GGA-PBEsol run on orthorhombic MoMgK₄N₄ (I222) finished: formation enthalpy = -0.39 eV/atom